Simulation summary

Formula & Space group & System & Method & Work function [eV] & experimental value \\
\hline
TaRh$_3$Al$_2$(103) & P4/mmm, No. 123 & - & r2SCAN meta-GGA & 4.9 & - \\
Ta7Nb12N20 & P-6m2 & (0001) surface & DFT (PBEsol) & 6.5 & - \\
LuBi$_2$Cu$_3$O$_3$Se$_3$(302) & Pmmn, No. 59 & - & r2SCAN meta-GGA & 3.8 & - \\
Fe$_6$Ga(10-17) & R-3m, No. 166 & - & r2SCAN meta-GGA & 4.7 & - \\
VRe$_4$B$_3$(001) & I4/mcm, No. 140 & - & r2SCAN meta-GGA & 5.1 & - \\
CuSb(11-22) & P6$_3$/mmc, No. 194 & - & DFT (PBEsol) & 4.5 & - \\
HfV$_2$N$_3$(010) & Immm, No. 71 & - & r2SCAN meta-GGA & 2.6 & - \\
La$_2$BC(100) & C2/m, No. 12 & - & r2SCAN meta-GGA & 2.8 & - \\
MoSi$_2$(101) & Pnma, No. 62 & - & r2SCAN meta-GGA & 4.5 & MoSi2 (I4/mmm): work function 4.73 eV \\
CsTi$_2$W$_7$Si$_{18}$N$_{36}$(0001) & P-6m2, No. 187 & - & r2SCAN meta-GGA & 2.9 & - \\
Ta$_4$PtZn$_2$(011) & Cmmm, No. 65 & - & r2SCAN meta-GGA & 4.2 & - \\
RuNbO4 & P21/c & (11-1) surface & r2SCAN meta-GGA & 5.3 & - \\
Ta$_4$WGe$_3$(101) & I4/mcm, No. 140 & - & r2SCAN meta-GGA & 4.3 & - \\
Nb$_3$WOs(10-17) & R-3m, No. 166 & - & r2SCAN meta-GGA & 4.2 & - \\
CaYSi$_2$Te$_6$(2-11) & P-1, No. 2 & - & r2SCAN+rVV10 & 5.4 & - \\
Ni2Pt7 & Immm & (019) surface & r2SCAN meta-GGA & 5.4 & - \\
Rb$_4$Nb$_9$O$_{16}$(001) & C2/m, No. 12 & - & r2SCAN meta-GGA & 1.7 & - \\
Sc3Ni5B2 & P4/mbm & (201) surface & r2SCAN meta-GGA & 3.7 & - \\
HfZrRu$_2$(211) & Fm-3m, No. 225 & - & r2SCAN meta-GGA & 3.4 & - \\
SrZr$_2$CN$_2$(01-13) & P-3m1, No. 164 & - & r2SCAN meta-GGA & 2.2 & - \\
CaLaCu4 & P6/mmm & (10-12) surface & r2SCAN meta-GGA & 2.6 & - \\
TiTa2C2 & R-3m & (01-15) surface & r2SCAN meta-GGA & 4.4 & - \\
Ta$_4$Re$_3$Pd(112) & P4/mmm, No. 123 & - & r2SCAN meta-GGA & 4.7 & - \\
VW$_4$Ge$_2$Si(310) & I4/mcm, No. 140 & - & r2SCAN meta-GGA & 4.3 & - \\
Ac$_2$Pd$_6$Si(10-11) & R-3m, No. 166 & - & r2SCAN meta-GGA & 3.5 & - \\
LaMg$_2$Ru(112) & Cmcm, No. 63 & - & r2SCAN meta-GGA & 3.1 & - \\
Al$_2$TaS$_6$(10-12) & P-31m, No. 162 & - & r2SCAN+D4 & 5.8 & - \\
Fe9Co2Cu & P4/mmm & (106) surface & r2SCAN meta-GGA & 4.8 & - \\
ScTi$_5$N$_3$(100) & C2/m, No. 12 & - & DFT (PBEsol) & 3.2 & - \\
A15 Nb$_3$Sb(100) & - & - & r2SCAN meta-GGA & 3.8 & - \\
Y$_3$Ge$_5$Br(001) & Pmmn, No. 59 & - & DFT (PBEsol) & 3.4 & - \\
B33 ZrAl(001) & - & - & r2SCAN meta-GGA & 3.8 & - \\